Calculated properties

crystal	symmetry	system	method	remark	result	expt.
Pb7SeTe6	C2/m	+1.6% biaxial strain in the (001) plane	PBEsol	-	energy relative to the unstrained cell 3.862 meV/atom; mean in-plane stress, positive in tension 1.175 GPa	-
Cd₄S₃Te	P3m1, no. 156	under biaxial strain of -1.2% in the (0001) plane	r²SCAN	without LO-TO splitting	highest zone-center phonon frequency 295 cm⁻¹	-
VAl₂Ge	P4/mmm, no. 123	-	SevenNet-l3i5 (machine-learned potential)	-	elastic constant C44 29.45 GPa; Poisson's ratio (Hill average) 0.410; longitudinal speed of sound in a polycrystal 5.421 km/s; transverse speed of sound in a polycrystal 2.118 km/s; elastic Debye temperature 289.9 K	-
NdSe (neodymium monoselenide)	Fm3̄m, no. 225	same cell size and shape as NdTe	AM05+SOC	-	density of states within about 0.2 eV of the Fermi level 4.844 states/eV per atom; mean Fermi velocity 0.430 10⁵ m/s; largest spin moment on one atom 3.531 μB	unstrained NdSe (cubic, Fm-3m): ordered moment 1.57 μB (for Nd, 4.2 K)